DFT results

Chlorine at the oxygen position (next to 1 Nb and 2 Ta) in TaNbO₅ (tantalum niobium oxide) in Pmc2₁, no. 26 (1 out of 20) was studied in SevenNet-0 (machine-learned potential), where its energy of substitution equals 2.32 eV.
The (100) surface of MnFeGe4 in I422 (8.8 Å film) was studied in GGA-PBEsol, where its work function Φ equals 4.62 eV.
Within PBEsol+D3, Hg₂AlIn₃Te₈ (mercury aluminum indium telluride) in C2, no. 5 is found to have a directional harmonic mean hole mass ⟨1/m_h*⟩⁻¹ of 0.143 m₀ and a ΔH_mix relative to HgAl₂Te₄ (I4̄) and HgIn₂Te₄ (I4̄) of 4.836 meV/atom.
Within GGA-PBE, vanadium at the hafnium position in a sheet of HfSTe (+2% in-plane biaxial strain, 14.3% V doping) is found to have a vertical height h between the lowest and highest atoms of 3.128 Å, a ⟨d⟩ from the doped site to its 3 NNs of 2.533 Å and a ΔA_atom/A_atom of 0.000 %.
Within HSE, a sheet of BiSbTe3 in R3m (2 layers) (remark: doubtful) is found to have an electron affinity χ of 4.42 eV.
Within MACE-MPA-0 (machine-learned potential), a neutral aluminum-site vacancy (11-fold site) in δ-Pd₂Al₃ (supercell size: 30 atoms, chemical potential limit: Pd-rich) is found to have an E_f of 0.82 eV.
Within rSCAN, the (111) surface of diamond cubic silicon (H-terminated 15.7 Å slab) is found to have a valence band maximum below the vacuum level of 4.94 eV.
A neutral nitrogen-on-gallium antisite in GaAlNP in P3m1, no. 156 (36-atom simulation cell, with respect to the elemental phases) was studied in GGA-PBE, where its E_f equals 4.95 eV.
Within GGA-PBE, germanium at the arsenic position in RbKAs₂F₁₂ in P1̄, no. 2 (1 out of 4) (remark: doubtful: it includes the strain energy of another functional's geometry) is found to have an energy of substitution of 1.02 eV.
A 2D sheet of SnPt₂S₆ (tin platinum sulfide) in P3̄1m, no. 162 (2L) was studied in rVV10, where its calculated bandgap energy equals 1.60 eV.
Within r²SCAN, a neutral Hf-on-Pb antisite in Pb2HfTiO6 in Amm2 (30-atom cell) (remark: doubtful: the moment doesn't fit the electron count, so bands are partly filled on this k-mesh) is found to have a cell spin magnetic moment of 1.2 μ_B and a largest atomic spin magnetic moment of 0.537 μ_B.
The (110) surface of LaSO in Cmce, no. 64 (slab thickness = 8.0 Å) was studied in HSE06@PBE, where its valence band maximum below the vacuum level equals 4.38 eV.
The (10-10) surface of HfN in P63/mmc (10.9 Å film) was studied in vdW-DF2 (remark: doubtful: it includes the strain energy of another functional's geometry), where its surface energy equals 1.76 J m-2.
Within SevenNet-l3i5 (machine-learned potential), a neutral interstitial oxygen atom in B1 zirconium nitride (supercell size: 32 atoms, chemical potential limit: N-rich) is found to have an E_f of -0.40 eV.
The (112̄0) surface of Mg-Pb compound MgPb₃ in P6̄m2, no. 187 (slab thickness = 5.3 Å) was studied in GGA-PBEsol, where its work function Φ equals 3.94 eV.
Within GGA-PBE, the (010) surface of Mg3ZnO4 in C2/m (4.5 Å film) is found to have an electron affinity χ of 3.72 eV.